DFT results

α-cristobalite SiO2(101) surface with 4.9 single silanol groups per nm², band of the Hf-Cl stretch of Cl bonded to Hf (one mode per cell) at the reacting site after the step Zn-O-H* + HfCl4 → Zn-O-HfCl3* + HCl (earlier: ZnMe2 binds at O-H and loses Me as CH4, then H2O replaces the grafted group's Me with OH, releasing CH4), in-plane cell area of 1.6 nm²
functional: r2SCAN+rVV10
remark: not checked against measurements; the product may have lower forms; less sure, as it couples to atoms that were held
IR intensity per cell from the dynamic dipole normal to the surface: 1.6 km/mol

amorphous InGaZnO4 with a surface OH density of 6.9 nm⁻², band of the Al-O stretch of O bonded to Al and two Zn (mixed with the skeletal bend at Zn bonded to four O; one mode per cell) at the reacting site before the step O-H* + O-AlCl2* → (O)2AlCl* + HCl (earlier: AlCl3 monomer binds at O-H and loses Cl as HCl), in-plane cell area of 1.2 nm²
functional: r2SCAN+rVV10
remark: not checked against measurements; one small patch, and a learned potential made the glass; other bonds also changed, which the equation doesn't show
IR intensity per cell from the dynamic dipole normal to the surface: 27 km/mol